## alpha-germanium, substitutional In atom paired with a substitutional S atom, at the measured lattice, charge 0, spin 1/2, about C3v symmetry, nucleus: Ge with 4 Ge at 2.45 to 2.46 Å, 3.92 Å from the atom with the most spin, mean of 6 alike
HSE06 results
remark: the cell is far too small for this state; sensitive to the k-mesh; rough, as it's sensitive to the k-mesh; the isotropic part lacks core polarization
principal HFCC A(⁷³Ge), smallest in magnitude: -19.4 MHz
intermediate-magnitude principal value of the ⁷³Ge hyperfine tensor: -19.9 MHz
⁷³Ge principal hyperfine coupling constant (largest in magnitude): -21.3 MHz